DFT results

Formula; Space group; Case; Theory; Result
silver magnesium indium telluride AgMg2InTe4; I-42m, tetragonal; -; the study of doping limits (r2SCAN, against HSE06's band edges); "n-type doping limit below the conduction-band bottom 0.44 eV; p-type doping limit above the valence-band top 0.58 eV; lower doping limit 0.44 eV"
MgMo2O7; P21/c; -; r²SCAN; "density 3.44 g/cm³; energy above competing phases 6 meV/atom; cohesive energy 5.60 eV/atom"
Mg3HfCu8; P3m1; interstitial H; r²SCAN; "binding energy of one added H atom -0.10 eV; volume that one added H atom takes up 3.6 Å³; change of the cell's net moment with one H atom added 0.00 μB"
K2Al2Sb2O7; P-3m1; -; r²SCAN; energy of formation -2.34 eV per atom
(211) intermetallic ZrOs surface; Pm-3m, cubic; -; LDA; work function 3.81 eV
Cr3AlC2; P63/mmc; -; r²SCAN; "density 5.26 g/cm³; energy above competing phases 36 meV/atom; cohesive energy 4.94 eV/atom; states at Fermi level 0.59 per eV per atom"
intermetallic La2Ni3; Cmce, orthorhombic; -; r²SCAN; net moment 0.00 μB per atom
lithium copper tantalum selenide LiCu2TaSe4; P-42m, tetragonal; -; r²SCAN; electronic permittivity by r2SCAN 5.16
HgZn7Hf8F48; R-3; -; PBE0; volume 16.2 Å³ per atom
CaZnOS; P63mc; Rb on Ca's site; r2SCAN, against HSE06's band edges; "defect's acceptor level, above the valence-band top 0.65 eV; defect's deepest level, from the nearer band edge 0.65 eV; peak of the defect's emission 2.70 eV; defect's classical barrier to capture 2.64 eV"
V2Ru3Si; P-3m1; neutral V vacancy; r²SCAN; change of the net moment by a vacancy 1.4 μB
zirconium cobalt germanide Zr3Co4Ge4; Immm, orthorhombic; -; r²SCAN; bulk modulus 152 GPa
LiInTe2; I-42d; (110) surface; r2SCAN+rVV10; "semilocal electron affinity 3.69 eV; semilocal ionisation energy 5.78 eV"
yttrium nitride Y3N2; P-3m1, trigonal; -; r2SCAN+D4; volume 18.3 Å³ per atom
(10-14) B2CaGa2O7 surface; R32, rhombohedral; -; r²SCAN; ionization potential 7.03 eV
(100) intermetallic V8Cr surface; I4/mmm, tetragonal; -; r²SCAN; surface energy 2.45 J/m²
strontium tin oxide SrSn2O3; Pcca, orthorhombic; -; r2SCAN+rVV10; "density 4.60 g/cm³; energy above competing phases 139 meV/atom; cohesive energy 4.90 eV/atom"
silver zirconium selenide Ag2ZrSe3; C2/m, monoclinic; -; r²SCAN; energy of formation -0.82 eV per atom
barium platinum oxide BaPt2O6; P-31m, trigonal; -; r2SCAN+rVV10; "density 7.61 g/cm³; energy above competing phases 69 meV/atom; cohesive energy 4.68 eV/atom; states at Fermi level 0.08 per eV per atom"
(110) intermetallic Mg6Ni surface; Cmcm, orthorhombic; spin-restricted; r²SCAN; work function 3.62 eV
cesium magnesium tin phosphide Cs2Mg3SnP4; Ibam, orthorhombic; -; r2SCAN+rVV10; theoretical band gap 1.78 eV
CdZn3Te4; P-43m; interstitial Cl; r2SCAN+rVV10; "volume that one added Cl atom takes up 27.2 Å³; change of the cell's net moment with one Cl atom added 1 μB"
nickel iron oxide NiFe2O4; P4122, tetragonal; (110) surface plane, on: cation; r2SCAN+U; "adsorption energy of CO on a metal or metalloid ion -0.60 eV; adsorption energy of H2O on a metal or metalloid ion -0.67 eV"
lanthanum hafnium zirconium nitride LaHf27Zr26N54; P-1, triclinic; -; r²SCAN; volume 11.9 Å³ per atom